Computed values

AgCuInTe3 (Cm)
functional: DFT-r2SCAN
mean atomic volume: 30.5 Å³/atom

In2Te (Cmcm, #63), P = 2 GPa
functional: DFT-r2SCAN
electronic density of states near the Fermi level (within about 0.2 eV): 0.339 states/eV per atom

TiCoGe (P-62m, #189)
functional: PET-OMat-S (machine-learned potential)
mean atomic volume: 13.8 Å³/atom

Cu2SiS2Se (Imm2, #44)
functional: DFT-r2SCAN
electron band mass: 0.33 m₀

Co2Au2CuSb (P-6m2, #187)
functional: DFT-HSE06
electronic density of states near the Fermi level (within about 0.2 eV): 0.217 states/eV per atom
spin polarization around the Fermi energy: -27.60 %
largest single-site spin moment (m_max): 1.992 Bohr magnetons

InAlSbAs (P3m1)
functional: DFT-r2SCAN
elastic constant C13: 27.38 GPa
elastic constant C33: 119.8 GPa
elastic constant C44: 23.80 GPa
polycrystalline Poisson's ratio ν (Hill average): 0.275
hardness (Vickers, empirical estimate): 4.509 GPa
polycrystalline longitudinal sound velocity: 4.447 km s⁻¹

MgZnGeSiAs4 (I-4, #82), uniaxial [110] strain of +1.2%
functional: DFT-PBEsol
mean atomic volume: 23.1 Å³/atom

Sc5SeS4 (Immm), -0.5% uniaxial strain along [100]
functional: DFT-r2SCAN
mean atomic volume: 18.2 Å³/atom

LaLuV2O8 (I-4m2, #119)
functional: r2SCAN+rVV10
theoretical lowest direct band-gap energy E_dir: 3.297 eV

Cs2Mg2Zn6As3P3 (Fmm2, #42), Fmm2 chemical order, 47% hetero-pairs
functional: PET-OMat-S (machine-learned potential)
ΔE_f: -0.41 eV atom⁻¹

Pd2Cu3Au3 (P2/m, #10)
functional: DFT-r2SCAN
mean atomic volume: 14.9 Å³/atom

Cd3HgTe4 (Pc, #7)
functional: DFT-r2SCAN
ΔE_f: -0.47 eV atom⁻¹